Simulation summary

| Compound | Space group | Case | Theory | Remark | ⁹⁵Mo Fermi-contact hyperfine constant [MHz] | Molybdenum-95 axial hyperfine coupling b (A∥ = a + 2b) [MHz] |
|---|---|---|---|---|---|---|
| 4H-SiC | P63mc | interstitial Mo, 4H polytype, charge +3, spin 3/2, about C3v symmetry, nucleus: Mo with 6 C at 2.11 to 2.32 Å and 6 Si at 2.27 to 2.56 Å, part of the defect and with the most spin | HSE06 | transition-metal guests' couplings missed their lab check; the ground state is unsure; the orbital term is left out, and may be large | 50.1 | -1.78 |
| cubic indium sesquioxide | - | Si substituting for In adjacent to Mo substituting for In, charge +2, spin 1, on the In site with 6 O at a mean 2.19 Å and the In site with 6 O at a mean 2.19 Å, about C1 symmetry, nucleus: Mo with 6 O at 1.92 to 2.27 Å, part of the defect and with the most spin | DD-PBE0 on HSE06 geometries | transition-metal guests' couplings missed their lab check; the orbital term is left out, and may be large | 83.4 | -11.5 |